{"formula": "tetragonal AgIn3P2Te2", "sg": "#115", "case": "Ge(In) center (next to 2 P and 2 Te), 1 of 12 replaced", "xc": "DFT (LDA)", "remark": "doubtful: it includes the strain energy of another functional's geometry", "ΔE_sub [eV]": 1.16}
{"formula": "triclinic HfNiZn11", "sg": "#2", "case": "neutral v(Zn) center (next to 1 Hf, 1 Ni and 12 Zn), 26-atom supercell, elemental reference states", "xc": "DFT-HSE06", "remark": "doubtful: it includes the strain energy of another functional's geometry", "formation energy E_f [eV]": 1.17}
{"formula": "rhombohedral Ag7Cu2", "sg": "#148", "case": "(0001) surface, thickness t = 13.6 Å", "xc": "r2SCAN+rVV10", "vacuum work function [eV]": 4.53}
{"formula": "tetragonal CaPtPdGa2", "sg": "#119", "case": "neutral v(Ca) center, periodic cell with 25 atoms", "xc": "SCAN", "D(E) averaged from about 0.4 eV below to about 0.4 eV above EF [states/eV per atom]": 0.435}